First-principles data

Task: estimate the PET-OMat-S (machine-learned potential) result for an Ir-on-Co substitution (Ir_Co) (site 2 of 3) in Sr2RuCo3Ge4 (C222, no. 21) (1 of 9 replaced).
Answer: substitution energy -0.62 eV

Q: What does LDA give for SnGe5Si8 (R3m, no. 160)?
A: The density of states within about 0.4 eV of the Fermi level is 0.095 states/eV per atom.